Simulation summary

Sc2LaAlO6 (space group R3), Sn substituting for Al, 1 in 4
functional: SevenNet-0+D3(BJ) (machine-learned potential)
substitution energy: 3.69 eV

cubic strontium disilicide, La-on-Sr substitution, substitution level 1/16
functional: optB88-vdW
remark: doubtful: it includes the strain energy of another functional's geometry
substitution energy: 0.20 eV

zinc(II) selenide (space group I-4m2, tetragonal), P-on-Se substitution, -1% (001) epitaxial strain, dopant fraction 1/16
functional: DFT-PBE
substitution energy: 1.79 eV

Ti2IrPtSi4 (space group Pm, monoclinic), Hf-on-Ti substitution (site 2 of 2), substitution level 1/8
functional: PET-MAD-S 1.6 (machine-learned potential)
substitution energy: 0.27 eV